Q: What does DFT-PBEsol give for the band of the Ge-H stretch of GeH3 bonded to Ge (one mode per cell) at the reacting site before the step GeH3* → GeH* + H2(g) (at two bonded surface atoms (Ge-GeH3 and Ge-H)) on otherwise H-covered Si(110) (1.3 nm² cell) (remark: not checked against measurements)?
A: The infrared intensity I_⊥ (per cell, field perpendicular to the surface plane) is 0.4 km/mol.

Q: What does rev-vdW-DF2 give for the band of the O-H stretch of OH bonded to Si (one mode per cell) at the reacting site after the step O-H* + O-Hf(NEtMe)3* → (O)2Hf(NEtMe)2* + HNEtMe (earlier: Hf(NEtMe)4 binds at O-H and loses NEtMe as HNEtMe) on amorphous SiO₂ with a surface OH density of 4.1 nm⁻² (computational cell 1.5 nm² in area) (remark: not checked against measurements; one small patch, and a learned potential made the glass; the product may have lower forms)?
A: The infrared intensity I_⊥ (per cell, field perpendicular to the surface plane) is 0.9 km/mol.

Task: estimate the r2SCAN+rVV10 result for the band of the bend of NH bonded to two Si (the 4th highest in wavenumber of 4 such; one mode per cell) at the reacting site after the step N-H* + Si(nPr)Cl3 → N-Si(nPr)Cl2* + HCl on β-Si₃N₄(0001) surface terminated with 6.0 NH₂ and 6.0 NH per nm² (computational cell 1.5 nm² in area) (remark: not checked against measurements; the product may have lower forms).
Answer: infrared intensity I_⊥ (per cell, field perpendicular to the surface plane) 2.6 km/mol

Q: What does rev-vdW-DF2 give for the band of the antisymmetric Si-O stretch of O bonded to two Si (one mode per cell) at the reacting site after the step O-H* + SiMe3(NMe2) → O-SiMe3* + HNMe2 on 4H-SiC(0001) with one Si–OH bond at every outermost Si atom (computational cell 1.0 nm² in area) (remark: not checked against measurements; an idealized termination; the product may have lower forms)?
A: The infrared intensity I_⊥ (per cell, field perpendicular to the surface plane) is 310 km/mol.

Task: estimate the DFT-PBEsol result for the band of the torsion of OH bonded to Hf (mixed with the Hf-O stretch of OH bonded to Hf; one mode per cell) at the reacting site before the step O-H* + SiMe3(NMe2) → O-SiMe3* + HNMe2 on hydroxylated monoclinic HfO2(-111), with 2.3 terminal OH and 2.3 bridging OH per nm² (1.3 nm² cell) (remark: not checked against measurements).
Answer: infrared intensity I_⊥ (per cell, field perpendicular to the surface plane) 41 km/mol

Q: What does rev-vdW-DF2 give for the band of the skeletal bend at Mo bonded to five F and O (one mode per cell) at the reacting site before the step O-MoF5* + H2O → O-MoF4(OH)* + HF (earlier: MoF6 binds at O-H and loses F as HF) on hydroxylated α-Al2O3(0001), with 15.3 bridging OH per nm² (1.4 nm² cell) (remark: not checked against measurements; less sure, as it couples to atoms that were held)?
A: The infrared intensity I_⊥ (per cell, field perpendicular to the surface plane) is 11 km/mol.

Q: What does r2SCAN+rVV10 give for the band of the C-H stretch of CH bonded to three C (4 modes per cell) at the reacting site after the step C-H* + MoO2Cl2 → C-MoO2Cl* + HCl on diamond C(111):H surface (one H per top-layer C) (computational cell 0.9 nm² in area) (remark: not checked against measurements; the product may have lower forms)?
A: The infrared intensity I_⊥ (per cell, field perpendicular to the surface plane) is 7.5 km/mol.

Q: What does r2SCAN+rVV10 give for the band of the umbrella of CH3 bonded to N (2 modes per cell) at the reacting site after the step Ge-H* + SiMe3(NMe2) → Ge-NMe2* + SiHMe3 on H-terminated Ge(100)-(2×1) (one H per dimer atom) (computational cell 1.3 nm² in area) (remark: not checked against measurements; this method's intensities are noisy on Si and Ge, and weak ones by twofold or more; the product may have lower forms)?
A: The infrared intensity I_⊥ (per cell, field perpendicular to the surface plane) is 4.3 km/mol.

Q: What does rev-vdW-DF2 give for the band of the twist of CH2 bonded to C and S (mixed with the rock of CH3 bonded to C; the higher in wavenumber of 2 such; one mode per cell) at the reacting site after the step EtSH → SEt* + H* (EtSH dissociates at a bond to H) on clean Cu(111) (computational cell 0.9 nm² in area) (remark: not checked against measurements; the product may have lower forms)?
A: The infrared intensity I_⊥ (per cell, field perpendicular to the surface plane) is 0.0 km/mol.

Q: What does DFT-PBEsol give for the band of the O-H stretch of OH bonded to Hf and Zr (one mode per cell) at the reacting site after the step O-H* + HfCl4 → O-HfCl3* + HCl on hydroxylated monoclinic ZrO2(-111), with 4.5 bridging OH per nm² (1.3 nm² cell) (remark: not checked against measurements; the product may have lower forms)?
A: The infrared intensity I_⊥ (per cell, field perpendicular to the surface plane) is 1.1 km/mol.

Task: estimate the DFT-PBEsol result for the band of the bend of AsH bonded to three Ga (12 modes per cell) on GaAs(110), with one OH on each top Ga and one H on each top As (1.4 nm² cell) (remark: not checked against measurements).
Answer: infrared intensity I_⊥ (per cell, field perpendicular to the surface plane) 1.4 km/mol